SCAN gives GeSc2Se2Te2 (I-4m2) a harmonic mean of the directional hole effective masses of 0.383 m_e.

DFT-PBEsol predicts that ordered Ge0.5Si0.5O2 (Pmn21, #31) (+0.8% biaxial strain in the (001) plane) has a harmonic mean of the directional hole effective masses of 1.291 m_e, a ΔE vs. the undeformed cell of 1.595 meV atom⁻¹ and a mean in-plane stress (negative in compression) of 3.797 GPa.

DFT (LDA) predicts that CsO3Cl (P21/m, #11) (remark: doubtful) has a harmonic mean of the directional hole effective masses of 3.662 m_e.

DFT (LDA) gives In4Ga2P3As3 (Cm, #8) (-1.5% biaxial strain in the (001) plane) (remark: doubtful: the gap is so narrow that the bands may be inverted) a harmonic mean of the directional hole effective masses of 0.062 m_e.

DFT (r2SCAN) predicts that Sr2ScTaO6 (Amm2, #38) (remark: doubtful) has a harmonic mean of the directional hole effective masses of 1.465 m_e.

DFT-PBEsol predicts that LaYAl2O6 (R32) (+2% biaxial strain in the (0001) plane) has a harmonic mean of the directional hole effective masses of 0.958 m_e.

DFT-PBEsol gives a 2D sheet of ordered W0.5Mo0.5Te2 (+2% biaxial strain in its plane) a harmonic mean of the directional hole effective masses of 0.494 m_e, a ΔE vs. the undeformed cell of 9.184 meV atom⁻¹ and an avg. in-plane σ_2D (tension > 0) of 2.061 N/m.

DFT-PBE gives tetragonal PTO (P4mm, #99) (-1.5% uniaxial strain along [001]) (remark: doubtful: it relaxed to a cell whose proportions differ from the given one's by over 8%) a harmonic mean of the directional hole effective masses of 0.573 m_e, a ΔE vs. the undeformed cell of 0.302 meV atom⁻¹ and a longitudinal stress in uniaxial tension (+) or compression (−) of -0.447 GPa.